{"formula": "CaAl2S4", "sg": "Fddd, No. 70", "xc": "DFT (r2SCAN)", "K/G": 1.77, "speed of sound (longitudinal) [km/s]": 5.89, "transverse sound velocity [km/s]": 3.34, "mean sound speed [km/s]": 3.72, "Debye temperature [K]": 395, "amorphous limit of the lattice thermal conductivity [W/m-K]": 0.89}
{"formula": "ScPd2Zn", "sg": "Fm-3m, No. 225", "xc": "DFT (r2SCAN)", "remark": "metallic, and in good metals electrons carry most of the heat", "K/G": 6.97, "speed of sound (longitudinal) [km/s]": 4.35, "transverse sound velocity [km/s]": 1.51, "mean sound speed [km/s]": 1.72, "Debye temperature [K]": 204, "amorphous limit of the lattice thermal conductivity [W/m-K]": 0.65}
{"formula": "Na2MnGe2Se6", "sg": "I4/mcm, No. 140", "xc": "r2SCAN+rVV10", "K/G": 1.88, "speed of sound (longitudinal) [km/s]": 2.95, "transverse sound velocity [km/s]": 1.65, "mean sound speed [km/s]": 1.83, "Debye temperature [K]": 185, "amorphous limit of the lattice thermal conductivity [W/m-K]": 0.40}
{"formula": "BaCu2S2", "sg": "I4/mmm, No. 139", "xc": "DFT (r2SCAN)", "K/G": 2.26, "speed of sound (longitudinal) [km/s]": 4.50, "transverse sound velocity [km/s]": 2.37, "mean sound speed [km/s]": 2.65, "Debye temperature [K]": 295, "amorphous limit of the lattice thermal conductivity [W/m-K]": 0.72}
{"formula": "Sc5MoN6", "sg": "C2/m, No. 12", "xc": "DFT (r2SCAN)", "K/G": 1.29, "speed of sound (longitudinal) [km/s]": 9.45, "transverse sound velocity [km/s]": 5.83, "mean sound speed [km/s]": 6.43, "Debye temperature [K]": 859, "amorphous limit of the lattice thermal conductivity [W/m-K]": 2.4}
{"formula": "Ba3InP3", "sg": "Cmce, No. 64", "xc": "r2SCAN+rVV10", "K/G": 2.44, "speed of sound (longitudinal) [km/s]": 3.86, "transverse sound velocity [km/s]": 1.99, "mean sound speed [km/s]": 2.22, "Debye temperature [K]": 208, "amorphous limit of the lattice thermal conductivity [W/m-K]": 0.43}
{"formula": "BaNd2ZnS5", "sg": "I4/mcm, No. 140", "xc": "DFT (r2SCAN)", "K/G": 1.81, "speed of sound (longitudinal) [km/s]": 4.79, "transverse sound velocity [km/s]": 2.70, "mean sound speed [km/s]": 3.00, "Debye temperature [K]": 312, "amorphous limit of the lattice thermal conductivity [W/m-K]": 0.69}
{"formula": "Ba3Pd4As4", "sg": "Pmmm, No. 47", "xc": "DFT (r2SCAN)", "remark": "metallic, and in good metals electrons carry most of the heat", "K/G": 2.25, "speed of sound (longitudinal) [km/s]": 4.02, "transverse sound velocity [km/s]": 2.12, "mean sound speed [km/s]": 2.37, "Debye temperature [K]": 247, "amorphous limit of the lattice thermal conductivity [W/m-K]": 0.56}
{"formula": "Hf3Fe2Si3", "sg": "Cmcm, No. 63", "xc": "DFT (r2SCAN)", "remark": "metallic, and in good metals electrons carry most of the heat", "K/G": 1.58, "speed of sound (longitudinal) [km/s]": 5.44, "transverse sound velocity [km/s]": 3.19, "mean sound speed [km/s]": 3.53, "Debye temperature [K]": 423, "amorphous limit of the lattice thermal conductivity [W/m-K]": 1.1}
{"formula": "Mg8RhIn2", "sg": "Immm, No. 71", "xc": "DFT (r2SCAN)", "remark": "metallic, and in good metals electrons carry most of the heat", "K/G": 1.86, "speed of sound (longitudinal) [km/s]": 4.72, "transverse sound velocity [km/s]": 2.64, "mean sound speed [km/s]": 2.94, "Debye temperature [K]": 317, "amorphous limit of the lattice thermal conductivity [W/m-K]": 0.73}
{"formula": "CuNi4InSe8", "sg": "F-43m, No. 216", "xc": "DFT (r2SCAN)", "remark": "metallic, and in good metals electrons carry most of the heat", "K/G": 3.00, "speed of sound (longitudinal) [km/s]": 4.32, "transverse sound velocity [km/s]": 2.08, "mean sound speed [km/s]": 2.33, "Debye temperature [K]": 256, "amorphous limit of the lattice thermal conductivity [W/m-K]": 0.64}
{"formula": "Sr2PdH4", "sg": "Pnma", "xc": "DFT (r2SCAN)", "K/G": 1.66, "speed of sound (longitudinal) [km/s]": 4.34, "transverse sound velocity [km/s]": 2.51, "mean sound speed [km/s]": 2.79, "Debye temperature [K]": 340, "amorphous limit of the lattice thermal conductivity [W/m-K]": 0.88}
{"formula": "Hg3Se2S", "sg": "Cc, No. 9", "xc": "r2SCAN+rVV10", "K/G": 4.41, "speed of sound (longitudinal) [km/s]": 3.04, "transverse sound velocity [km/s]": 1.27, "mean sound speed [km/s]": 1.43, "Debye temperature [K]": 141, "amorphous limit of the lattice thermal conductivity [W/m-K]": 0.34}
{"formula": "Y3NiPt2", "sg": "P21/m, No. 11", "xc": "DFT (r2SCAN)", "remark": "metallic, and in good metals electrons carry most of the heat", "K/G": 3.36, "speed of sound (longitudinal) [km/s]": 3.87, "transverse sound velocity [km/s]": 1.79, "mean sound speed [km/s]": 2.01, "Debye temperature [K]": 216, "amorphous limit of the lattice thermal conductivity [W/m-K]": 0.54}
{"formula": "BaAu4Al8Ge", "sg": "P4mm, No. 99", "xc": "DFT (r2SCAN)", "remark": "metallic, and in good metals electrons carry most of the heat", "K/G": 1.92, "speed of sound (longitudinal) [km/s]": 4.57, "transverse sound velocity [km/s]": 2.53, "mean sound speed [km/s]": 2.82, "Debye temperature [K]": 312, "amorphous limit of the lattice thermal conductivity [W/m-K]": 0.74}
{"formula": "Nb4FeGa", "sg": "P4/mcc, No. 124", "xc": "DFT (r2SCAN)", "remark": "metallic, and in good metals electrons carry most of the heat", "K/G": 1.85, "speed of sound (longitudinal) [km/s]": 6.01, "transverse sound velocity [km/s]": 3.37, "mean sound speed [km/s]": 3.75, "Debye temperature [K]": 437, "amorphous limit of the lattice thermal conductivity [W/m-K]": 1.1}